Simulation summary

Al3Ti (I4/mmm), free-standing 0.61 nm diameter [110] nanowire, D022 structure, 10 atoms per repeat, as Al7Ti3, 300 K, current along the wire by r2SCAN (remark: not checked against measurements; magnetic here, unlike the bulk, perhaps spuriously; very sensitive to the Fermi level) → Sharvin conductance 1.35 G₀, ballistic conductance normalised to cross-sectional area 0.362 ×10¹⁵ S/m², ballistic conductance per unit area relative to bulk 0.733, electrical conductivity normalized to the bulk value for the same constant relaxation time 0.447, ratio of majority-spin to total ballistic conductance 59 %
tungsten disilicide (I4/mmm), unsupported nanowire of diameter 0.95 nm with its axis along [110], made, 24 atoms/cell, cell formula W₈Si₁₆, 300 K, I ∥ wire axis by r2SCAN (remark: not checked against measurements; partly reconstructed from the ideal cut) → Sharvin conductance 2.69 G₀, ballistic conductance normalised to cross-sectional area 0.294 ×10¹⁵ S/m², ballistic conductance per unit area relative to bulk 2.24, electrical conductivity normalized to the bulk value for the same constant relaxation time 1.06
cobalt aluminide (Pm3̄m), unsupported nanowire of diameter 0.45 nm with its axis along [100], made, 4 atoms/cell, cell formula Al₂Co₂, 300 K, I ∥ wire axis by RPBE on rescaled PBEsol geometries (remark: not checked against measurements) → ballistic conductance at -0.2 eV relative to the Fermi level 3.36 G₀, ballistic conductance at -0.1 eV relative to the Fermi level 3.06 G₀, ballistic conductance at +0.1 eV relative to the Fermi level 2.65 G₀, ballistic conductance at +0.2 eV relative to the Fermi level 3.32 G₀
silver (Fm3̄m), unsupported nanowire of diameter 1.51 nm with its axis along [110], made, 30-atom repeat unit, axial transport at 300 K by PBEsol on rescaled r2SCAN geometries (remark: not checked against measurements) → ballistic conductance at -0.2 eV relative to the Fermi level 20.8 G₀, ballistic conductance at -0.1 eV relative to the Fermi level 21.7 G₀, ballistic conductance at +0.1 eV relative to the Fermi level 20.3 G₀, ballistic conductance at +0.2 eV relative to the Fermi level 19.2 G₀
TaN (P-6m2), free-standing 0.87 nm diameter [0001] nanowire, 16 atoms per repeat, as Ta8N8, 300 K, current along the wire by RPBE on rescaled r2SCAN geometries (remark: not checked against measurements) → ballistic conductance at -0.2 eV relative to the Fermi level 5.94 G₀, ballistic conductance at -0.1 eV relative to the Fermi level 5.40 G₀, ballistic conductance at +0.1 eV relative to the Fermi level 5.87 G₀, ballistic conductance at +0.2 eV relative to the Fermi level 7.28 G₀
IrAl (Pm3̄m), unsupported nanowire of diameter 0.83 nm with its axis along [100], made, 12 atoms/cell, cell formula Al₆Ir₆, 300 K, I ∥ wire axis by PBEsol on rescaled r2SCAN geometries (remark: not checked against measurements) → ballistic conductance at -0.2 eV relative to the Fermi level 6.22 G₀, ballistic conductance at -0.1 eV relative to the Fermi level 6.85 G₀, ballistic conductance at +0.1 eV relative to the Fermi level 6.35 G₀, ballistic conductance at +0.2 eV relative to the Fermi level 5.80 G₀
NiSi (Pnma), free-standing 0.47 nm diameter [001] nanowire, 8 atoms per repeat, as Ni4Si4, 300 K, current along the wire by PBEsol on rescaled r2SCAN geometries (remark: not checked against measurements) → ballistic conductance at -0.2 eV relative to the Fermi level 1.39 G₀, ballistic conductance at -0.1 eV relative to the Fermi level 2.21 G₀, ballistic conductance at +0.1 eV relative to the Fermi level 2.29 G₀, ballistic conductance at +0.2 eV relative to the Fermi level 1.83 G₀
RhSi (Pnma), free-standing 0.47 nm diameter [001] nanowire, 8 atoms per repeat, as Rh4Si4, 300 K, current along the wire by PBEsol on rescaled r2SCAN geometries (remark: not checked against measurements; partly reconstructed from the ideal cut) → ballistic conductance at -0.2 eV relative to the Fermi level 1.83 G₀, ballistic conductance at -0.1 eV relative to the Fermi level 0.554 G₀, ballistic conductance at +0.1 eV relative to the Fermi level 0.587 G₀, ballistic conductance at +0.2 eV relative to the Fermi level 1.76 G₀
rhodium aluminide (Pm3̄m), unsupported nanowire of diameter 0.8 nm with its axis along [110], made, 16 atoms/cell, cell formula Al₈Rh₈, 300 K, I ∥ wire axis by r2SCAN (remark: not checked against measurements; very sensitive to the Fermi level) → ballistic conductance at -0.2 eV relative to the Fermi level 5.61 G₀, ballistic conductance at -0.1 eV relative to the Fermi level 3.66 G₀, ballistic conductance at +0.1 eV relative to the Fermi level 5.91 G₀, ballistic conductance at +0.2 eV relative to the Fermi level 6.96 G₀
titanium aluminide (P4/mmm), unsupported nanowire of diameter 0.78 nm with its axis along [001], made, indices of the four-atom cell, 12 atoms per repeat, as Al6Ti6, 300 K, current along the wire by PBEsol on rescaled r2SCAN geometries (remark: not checked against measurements; very sensitive to the Fermi level) → Sharvin conductance 2.84 G₀, ballistic conductance normalised to cross-sectional area 0.470 ×10¹⁵ S/m², ballistic conductance per unit area relative to bulk 0.634, electrical conductivity normalized to the bulk value for the same constant relaxation time 0.387, percentage of ballistic conductance from the spin channel that dominates transport 50 %
scandium trialuminide (Pm3̄m), unsupported nanowire of diameter 1.73 nm with its axis along [100], made, 56 atoms/cell, cell formula Al₄₂Sc₁₄, 300 K, I ∥ wire axis by RPBE on rescaled r2SCAN geometries (remark: not checked against measurements) → Sharvin conductance 10.4 G₀, ballistic conductance normalised to cross-sectional area 0.337 ×10¹⁵ S/m², ballistic conductance per unit area relative to bulk 0.588, electrical conductivity normalized to the bulk value for the same constant relaxation time 0.346
RuAl (Pm-3m), free-standing 1.47 nm diameter [100] nanowire, 38 atoms per repeat, as Al19Ru19, 300 K, current along the wire by r2SCAN (remark: not checked against measurements; magnetic here, unlike the bulk, perhaps spuriously; functionals differ widely on its moments; the k-mesh may miscount a channel) → Sharvin conductance 21.3 G₀, ballistic conductance normalised to cross-sectional area 0.977 ×10¹⁵ S/m², ballistic conductance per unit area relative to bulk 0.771, electrical conductivity normalized to the bulk value for the same constant relaxation time 0.587, ratio of majority-spin to total ballistic conductance 47 %